r²SCAN+rVV10 run on tetragonal intermetallic ZrIn₃ (No. 139) finished: ρ_calc = 8.20 g/cm3, energy above the convex hull of competing phases = -22 meV per atom, cohesion energy = 3.84 eV per atom, N(EF) = 0.32 per eV per atom